{"formula": "Au3Cu5", "sg": "Cmmm", "case": "biaxial ε_∥ = +1.2%, (001) plane", "xc": "GGA-PBEsol", "calculated energy gap [eV]": 0.00}
{"formula": "Zn4SSe3", "sg": "P3m1", "case": "biaxial ε_∥ = -0.5%, (0001) plane", "xc": "HSE", "calculated energy gap [eV]": 2.45}
{"formula": "SrMgAsCl", "sg": "R3m", "xc": "HSE", "calculated energy gap [eV]": 2.31}
{"formula": "Zr2CoSi2", "sg": "C2/m", "xc": "LDA", "calculated energy gap [eV]": 0.00}
{"formula": "MoPt3", "sg": "P4/mmm", "xc": "HSE", "calculated energy gap [eV]": 0.00}
{"formula": "SiBr2Cl", "sg": "C2/m", "case": "P = 0.5 GPa", "xc": "DD-r2SCANH", "calculated energy gap [eV]": 7.14}
{"formula": "SrZn2F6", "sg": "P-31m", "case": "uniaxial strain ε = -1% along [1-100]", "xc": "DD-RSH-CAM", "calculated energy gap [eV]": 11.71}
{"formula": "MnGaSi", "sg": "I4/mmm", "case": "biaxial ε_∥ = +1%, (001) plane", "xc": "SG4", "calculated energy gap [eV]": 0.00}
{"formula": "Co2PtNiAl2", "sg": "P4mm", "xc": "WC", "calculated energy gap [eV]": 0.00}
{"formula": "Ag2Zn", "sg": "I4/mmm", "case": "+2.4% biaxial strain in the (100) plane", "xc": "HSE", "calculated energy gap [eV]": 0.00}
{"formula": "Zn3GaAl", "sg": "P63mc", "xc": "SG4", "calculated energy gap [eV]": 0.00}
{"formula": "TaTiGe2Si2", "sg": "C2/m", "xc": "r2SCAN+SOC", "calculated energy gap [eV]": 0.00}